Calculated properties

## ordered AlSb0.5P0.5 (I-42d, no. 122)
HSE results
calculated least direct gap: 1.81 eV
calculated band gap with spin-orbit coupling: 1.71 eV

## AgCdInPo3 (C2221, no. 20)
r²SCAN+rVV10 results
net magnetic moment: 0.00 μB per atom

## lanthanum cobalt oxide La4CoO8 (Cmmm, no. 65), (131) face
r²SCAN results
ionization potential: 5.20 eV

## lithium titanium oxide LiTiO2 (I41/amd, no. 141)
r²SCAN results
bulk modulus: 174 GPa

## Y-Ni-Ga compound YNiGa (Pnma, no. 62), (210) face, treated as non-magnetic
r²SCAN results
surface energy: 1.39 J/m²

## ScB3O6 (Ibam, no. 72)
HSE results
net magnetic moment: 0.00 μB per atom

## Li-Mg-Cu compound Li2Mg2Cu (R-3m, no. 166)
DFT-LDA results
volume: 16.1 Å³ per atom

## BiTeSe4 (P2/m)
r²SCAN+D3 results
volume: 27.5 Å³ per atom